first intermediate in the aqueous cleavage of the Ge-Cl bond of Ge(OH)3-Cl by water, 3 further explicit waters, in pure water, associative path; at this point: adduct; ωB97M-V/SMD//B3LYP-D4; Wiberg bond index (WBI) for the Ge-Cl bond to the departing group 0.60; partial charge on the central Ge from IAO population analysis 1.62 e; IAO charge q(Cl) of the leaving atom -0.52 e